Calculated properties

Formula & System & Functional & Remark & Result \\
\hline
GaN (space group P63mc) doped with 1.2×10²¹ cm⁻³ Ge (2.78% of the Ga sublattice) & periodic array of neutral dopants, at the undoped r2SCAN lattice, no spin-orbit coupling & r²SCAN & the same calculation in HSE06 missed its lab check & calculated shift in band-gap energy when the undoped host is given as many electrons, balanced by a uniform positive background charge -0.023 eV; optical bandgap increase of the undoped host with as many excess electrons in a homogeneous neutralizing background 1.509 eV; m*_opt (undoped host + jellium, same electron concentration) 0.462 mₑ; unscreened free-carrier plasma energy of the undoped crystal with as many electrons and a uniform neutralising background 1.91 eV \\
2H-MoSe2 (P63/mmc) with Re on 2% of the Mo sites (3.2×10²⁰ cm⁻³) & bulk layered crystal, periodic array of neutral dopants, at the undoped r2SCAN+rVV10 lattice, no spin-orbit coupling & LAK on r²SCAN+rVV10 geometries & the same calculation in HSE06 missed its lab check & calculated shift in band-gap energy when the undoped host is given as many electrons, balanced by a uniform positive background charge 0.000 eV \\
InGaZnO4 (R3m) with Ti on 6.25% of the Zn sites (7.7×10²⁰ cm⁻³) & crystal with Ga and Zn in separate layers, periodic array of neutral dopants, at the undoped r2SCAN lattice, no spin-orbit coupling & TASK on r²SCAN geometries & the same calculation in HSE06 missed its lab check & calculated shift in band-gap energy when the undoped host is given as many electrons, balanced by a uniform positive background charge -0.039 eV; optical bandgap increase of the undoped host with as many excess electrons in a homogeneous neutralizing background 1.337 eV; m*_opt (undoped host + jellium, same electron concentration) 0.503 mₑ; unscreened free-carrier plasma energy of the undoped crystal with as many electrons and a uniform neutralising background 2.05 eV \\
Cd-doped GaAs (F-43m, 3.4×10²⁰ cm⁻³, 1.56% of Ga sites substituted) & periodic array of neutral dopants, at the undoped r2SCAN lattice, no spin-orbit coupling & r²SCAN & the same calculation in HSE06 missed its lab check & calculated hole-induced band gap change in the pristine host (jellium model, equal carrier density) 0.003 eV; optical gap widening in a charged cell of the undoped host with as many holes and a uniform negative background 0.287 eV; Drude effective mass of the pure host with as many valence-band holes on a homogeneous negative background 0.397 mₑ; unscreened ħω_p (undoped host, same hole concentration in jellium) 1.09 eV \\
3C-SiC (space group F-43m) doped with 1.5×10²¹ cm⁻³ B occupying 3.12% of the Si sites & periodic array of neutral dopants, at the undoped r2SCAN lattice, no spin-orbit coupling & TASK on r²SCAN geometries & the same calculation in HSE06 missed its lab check & calculated hole-induced band gap change in the pristine host (jellium model, equal carrier density) 0.041 eV; Drude effective mass of the pure host with as many valence-band holes on a homogeneous negative background 0.678 mₑ; unscreened ħω_p (undoped host, same hole concentration in jellium) 1.75 eV \\
SiGe (F-43m) with P on 3.7% of the Ge sites (8.7×10²⁰ cm⁻³) & ordered alloy, periodic array of neutral dopants, at the undoped r2SCAN lattice, no spin-orbit coupling & TASK on r²SCAN geometries & the same calculation in HSE06 missed its lab check & calculated shift in band-gap energy when the undoped host is given as many electrons, balanced by a uniform positive background charge -0.029 eV; m*_opt (undoped host + jellium, same electron concentration) 0.359 mₑ; unscreened free-carrier plasma energy of the undoped crystal with as many electrons and a uniform neutralising background 1.82 eV \\
2H-WSe2:Nb (P63/mmc, [Nb] = 5.0×10²⁰ cm⁻³, 3.12% of W sites) & bulk layered crystal, periodic array of neutral dopants, at the undoped r2SCAN+rVV10 lattice, no spin-orbit coupling & LAK on r²SCAN+rVV10 geometries & the same calculation in HSE06 missed its lab check & calculated hole-induced band gap change in the pristine host (jellium model, equal carrier density) 0.001 eV \\
2H-WS2 (P63/mmc) with P on 2.08% of the S sites (7.7×10²⁰ cm⁻³) & bulk layered crystal, periodic array of neutral dopants, at the undoped r2SCAN+rVV10 lattice, no spin-orbit coupling & r²SCAN on r²SCAN+rVV10 geometries & the same calculation in HSE06 missed its lab check & calculated hole-induced band gap change in the pristine host (jellium model, equal carrier density) 0.009 eV; Drude effective mass of the pure host with as many valence-band holes on a homogeneous negative background 0.794 mₑ; unscreened ħω_p (undoped host, same hole concentration in jellium) 1.15 eV \\